{"compound": "NaLaIn2Br6", "space_group": "R3", "method": "r²SCAN+rVV10", "density of states effective mass for electrons [m_0]": 18, "effective density of states for electrons at T = 300 K [cm^-3]": 1.9e+21, "energy separation between the two lowest conduction bands [eV]": 0.05, "effective mass of holes [m_0]": 4.6, "hole density-of-states effective mass [m_0]": 7.4, "hole effective density of states (Nv) at 300 K [cm^-3]": 5.1e+20}
{"compound": "Rb2ZrSe3", "space_group": "Cmcm", "method": "r²SCAN+rVV10", "density of states effective mass for electrons [m_0]": 1.4, "effective density of states for electrons at T = 300 K [cm^-3]": 4.2e+19, "energy separation between the two lowest conduction bands [eV]": 0.90, "effective mass of holes [m_0]": 0.63, "hole density-of-states effective mass [m_0]": 1.5, "hole effective density of states (Nv) at 300 K [cm^-3]": 4.4e+19}
{"compound": "C2H7N3S", "space_group": "P21/c", "method": "r²SCAN+rVV10", "density of states effective mass for electrons [m_0]": 4.4, "effective density of states for electrons at T = 300 K [cm^-3]": 2.3e+20, "energy separation between the two lowest conduction bands [eV]": 0.04, "effective mass of holes [m_0]": 5.3, "hole density-of-states effective mass [m_0]": 6.6, "hole effective density of states (Nv) at 300 K [cm^-3]": 4.2e+20}
{"compound": "triclinic RbTlS4", "space_group": "P1, #1", "method": "r²SCAN+rVV10", "density of states effective mass for electrons [m_0]": 1.4, "effective density of states for electrons at T = 300 K [cm^-3]": 4e+19, "energy separation between the two lowest conduction bands [eV]": 0.75, "effective mass of holes [m_0]": 2.3, "hole density-of-states effective mass [m_0]": 6.5, "hole effective density of states (Nv) at 300 K [cm^-3]": 4.1e+20}
{"compound": "SiAs", "space_group": "R-3m", "method": "r²SCAN+rVV10", "density of states effective mass for electrons [m_0]": 1.2, "effective density of states for electrons at T = 300 K [cm^-3]": 3.1e+19, "energy separation between the two lowest conduction bands [eV]": 0.15, "effective mass of holes [m_0]": 0.31, "hole density-of-states effective mass [m_0]": 0.45, "hole effective density of states (Nv) at 300 K [cm^-3]": 7.6e+18}
{"compound": "orthorhombic sodium perchlorate (NaClO4)", "space_group": "Pnma, #62", "method": "r²SCAN", "density of states effective mass for electrons [m_0]": 0.60, "effective density of states for electrons at T = 300 K [cm^-3]": 1.2e+19, "energy separation between the two lowest conduction bands [eV]": 1.09, "effective mass of holes [m_0]": 7.1, "hole density-of-states effective mass [m_0]": 9.3, "hole effective density of states (Nv) at 300 K [cm^-3]": 7.1e+20}
{"compound": "orthorhombic FeGeOSe", "space_group": "Pca2_1, #29", "method": "r²SCAN", "density of states effective mass for electrons [m_0]": 3.1, "effective density of states for electrons at T = 300 K [cm^-3]": 1.4e+20, "energy separation to the next conduction band of the same spin [eV]": 0.05, "effective mass of holes [m_0]": 7.1, "hole density-of-states effective mass [m_0]": 8.2, "hole effective density of states (Nv) at 300 K [cm^-3]": 5.9e+20}
{"compound": "triclinic C12H15N5O8", "space_group": "P-1, #2", "method": "r²SCAN+rVV10", "density of states effective mass for electrons [m_0]": 5.4, "effective density of states for electrons at T = 300 K [cm^-3]": 3.1e+20, "energy separation between the two lowest conduction bands [eV]": 0.02, "effective mass of holes [m_0]": 9.0, "hole density-of-states effective mass [m_0]": 7.4, "hole effective density of states (Nv) at 300 K [cm^-3]": 5.1e+20}
{"compound": "triclinic Pb(AsF6)F", "space_group": "P-1, #2", "method": "r²SCAN+rVV10", "density of states effective mass for electrons [m_0]": 1.2, "effective density of states for electrons at T = 300 K [cm^-3]": 3.2e+19, "energy separation between the two lowest conduction bands [eV]": 0.53, "effective mass of holes [m_0]": 5.5, "hole density-of-states effective mass [m_0]": 5.9, "hole effective density of states (Nv) at 300 K [cm^-3]": 3.6e+20}
{"compound": "trigonal NaTlPuBr6", "space_group": "P-31c, #163", "method": "r²SCAN+rVV10", "density of states effective mass for electrons [m_0]": 13, "effective density of states for electrons at T = 300 K [cm^-3]": 1.2e+21, "energy separation to the next conduction band of the same spin [eV]": 0.00, "opposite-spin CB edge relative to the overall CB minimum [eV]": 1.19, "effective mass of holes [m_0]": 1.0, "hole density-of-states effective mass [m_0]": 0.64}
{"compound": "orthorhombic lutetium orthovanadate (LuVO4)", "space_group": "Cmcm, #63", "method": "r²SCAN", "density of states effective mass for electrons [m_0]": 1.5, "effective density of states for electrons at T = 300 K [cm^-3]": 4.5e+19, "energy separation between the two lowest conduction bands [eV]": 0.28, "effective mass of holes [m_0]": 2.0, "hole density-of-states effective mass [m_0]": 4.7, "hole effective density of states (Nv) at 300 K [cm^-3]": 2.6e+20}
{"compound": "monoclinic NaPbVO5", "space_group": "C2/c, #15", "method": "r²SCAN", "density of states effective mass for electrons [m_0]": 1.1, "effective density of states for electrons at T = 300 K [cm^-3]": 2.7e+19, "energy separation between the two lowest conduction bands [eV]": 1.90, "effective mass of holes [m_0]": 3.0, "hole density-of-states effective mass [m_0]": 3.2, "hole effective density of states (Nv) at 300 K [cm^-3]": 1.4e+20}